DFT results

At the r2SCAN+rVV10 level, rocksalt-structured GaN with substitutional Lu at a cation fraction of 33.3% (stress-free, one quasi-random Ga32Lu16N48 cell) shows an effective coordination of Ga atoms of 4.7, a mean bond length of gallium atoms of 2.080 Å, an effective coordination of Lu atoms of 5.8, a mean bond length of lutetium atoms of 2.295 Å, an effective coordination of N atoms of 4.8 and a mean bond length of nitrogen atoms of 2.139 Å.
At the r2SCAN+rVV10 level, Zn and Zr co-doped wurtzite GaN (16.7% and 16.7% of cation sites, respectively) ((0001) film at 0% biaxial strain, one quasi-random Ga32Zn8Zr8N48 cell) shows an effective coordination of Ga atoms of 3.9, a mean bond length of gallium atoms of 1.952 Å, an effective coordination of Zn atoms of 3.9, a mean bond length of zinc atoms of 2.034 Å, an effective coordination of Zr atoms of 4.0 and a mean bond length of zirconium atoms of 2.065 Å.
At the r2SCAN+rVV10 level, Hf0.5Zr0.5O2 + 6.25 at.% Ga (cation basis), orthorhombic Pbca, antipolar, with 1.56% of O sites empty to balance the dopant charge (clamped to the polar phase's (001) plane at -2% biaxial strain, in its own lowest orientation, one quasi-random Hf15Zr15Ga2O63 cell) shows an effective coordination of Ga atoms of 5.0, a mean bond length of gallium atoms of 1.985 Å, an effective coordination of Hf atoms of 6.8, a mean bond length of hafnium atoms of 2.132 Å, an effective coordination of Zr atoms of 6.6 and a mean bond length of zirconium atoms of 2.141 Å.
At the r2SCAN+rVV10 level, Zn and Mo co-doped wurtzite GaN (12.5% and 4.17% of cation sites, respectively) (stress-free, one quasi-random Ga40Zn6Mo2N48 cell) shows an effective coordination of Ga atoms of 3.9, a mean bond length of gallium atoms of 1.941 Å, an effective coordination of Zn atoms of 3.9, a mean bond length of zinc atoms of 2.016 Å, an effective coordination of Mo atoms of 3.9 and a mean bond length of molybdenum atoms of 1.871 Å.
At the r2SCAN+rVV10 level, GaN with 4.17% cation-site B doping in the layered-hexagonal (h-BN-type) phase, layers held planar (clamped to the wurtzite phase's (0001) plane at -3% biaxial strain, one quasi-random Ga46B2N48 cell) shows an effective coordination of Ga atoms of 3.2, a mean bond length of gallium atoms of 1.851 Å, an effective coordination of B atoms of 3.0, a mean bond length of boron atoms of 1.468 Å, an effective coordination of N atoms of 2.9 and a mean bond length of nitrogen atoms of 1.804 Å.
At the r2SCAN+rVV10 level, wurtzite GaN with 25% Er on the cation sublattice (stress-free, one quasi-random Ga36Er12N48 cell) shows an effective coordination of Ga atoms of 4.0, a mean bond length of gallium atoms of 1.963 Å, an effective coordination of Er atoms of 4.0, a mean bond length of erbium atoms of 2.207 Å, an effective coordination of N atoms of 3.7 and a mean bond length of nitrogen atoms of 1.996 Å.
At the r2SCAN+rVV10 level, w-GaN ((0001) film at +2% biaxial strain) shows an effective coordination of Ga atoms of 4.0, a mean bond length of gallium atoms of 1.964 Å, an effective coordination of N atoms of 4.0 and a mean bond length of nitrogen atoms of 1.964 Å.
At the r2SCAN+rVV10 level, GaN with 25% cation-site Sc doping in the layered-hexagonal (h-BN-type) phase, layers held planar (clamped to the wurtzite phase's (0001) plane at -2% biaxial strain, one quasi-random Ga36Sc12N48 cell) shows an effective coordination of Ga atoms of 3.1, a mean bond length of gallium atoms of 1.825 Å, an effective coordination of Sc atoms of 3.8, a mean bond length of scandium atoms of 2.013 Å, an effective coordination of N atoms of 3.1 and a mean bond length of nitrogen atoms of 1.857 Å.